Computed values

Compound, Space group, Case, Method, Remark, Result
InB3NP3, Pm, -, HSE06, -, electronic DOS in a window of about ±0.2 eV centered on the Fermi energy 0.133 states/eV per atom
Nb3Mn, P4/nmm, -, HSE06, not the ground state, electronic DOS in a window of about ±0.2 eV centered on the Fermi energy 0.875 states/eV per atom; spin polarization ratio near the Fermi energy -9.07 %; largest on-site spin moment 4.138 μB
Lu4AuCu2Ga, R-3m, -, r2SCAN, -, electronic DOS in a window of about ±0.2 eV centered on the Fermi energy 0.551 states/eV per atom; Voigt–Reuss–Hill shear modulus 40.53 GPa; polycrystalline Young's modulus (Hill) 105.6 GPa; single-crystal elastic constant C11 148.5 GPa; single-crystal elastic constant C12 62.86 GPa; single-crystal elastic constant C13 56.55 GPa
Hf4BC3, Pm-3m, +2.4% uniaxial strain along [111], LDA (VWN), -, electronic DOS in a window of about ±0.2 eV centered on the Fermi energy 0.269 states/eV per atom